{"compound": "amorphous Ga-Zn oxide (Ga:Zn = 1:1)", "system": "O atom (bonded to 1 Ga and 2 Zn; 3.31 Å from the defect) at an O vacancy (charge 0; the missing O was bonded to 4 Zn; nearest metals Zn at 1.8 Å, Zn at 1.8 Å, Zn at 1.9 Å, Zn at 3.0 Å and Ga at 3.3 Å)", "method": "HSE06 on r2SCAN geometries", "remark": "such values missed their lab check; a learned potential made the glass; the sign means little, as η is near 1", "C_Q(¹⁷O) [MHz]": -3.73}